{"compound": "Al2CuMo3", "space_group": "P2/m, no. 10", "method": "PET-OMat-S (machine-learned potential)", "remark": "without LO-TO splitting", "highest Γ-point phonon frequency [cm^-1]": 343}
{"compound": "Ca2ZnO3", "space_group": "Immm", "method": "r2SCAN meta-GGA", "CBM effective mass [m_0]": 0.37}
{"compound": "Hg2S2Te3Zn3", "space_group": "R3m, no. 160", "system": "biaxial ε_∥ = -0.5%, (10-10) plane", "method": "r2SCAN+rVV10", "mean atomic volume [Å³ per atom]": 26.8}
{"compound": "Be3CdTe4", "space_group": "Cm, no. 8", "method": "DFT (PBEsol)", "bulk modulus B [GPa]": 53}
{"compound": "1T-SiTe2", "space_group": "P-3m1", "system": "+1% uniaxial strain along [11-20]", "method": "rVV10", "frequency of the lowest Γ-point optical mode (negative values denote imaginary frequencies) [cm^-1]": 76.15}
{"compound": "cinnabar (HgS)", "space_group": "P3_221, no. 154", "system": "uniaxially strained by +1.5% along [0001], zero transverse strain", "method": "r2SCAN+D3(BJ)", "strain energy [meV atom⁻¹]": 0.737, "uniaxial tensile stress (negative in compression) [GPa]": 0.729}
{"compound": "BiGa2P", "space_group": "P3m1, no. 156", "method": "PET-OMAD-S (machine-learned potential)", "mean atomic volume [Å³ per atom]": 25.4}
{"compound": "Co2NiMgN", "space_group": "P4/mmm", "method": "DFT (PBEsol)", "density of states within about 0.2 eV of the Fermi energy [states/eV per atom]": 0.942, "spin polarization P close to the Fermi level [%]": 0.02, "Hill shear modulus [GPa]": 83.27, "Hill-averaged Young's modulus [GPa]": 218.1, "elastic constant C11 [GPa]": 324.6, "elastic constant C12 [GPa]": 116.9}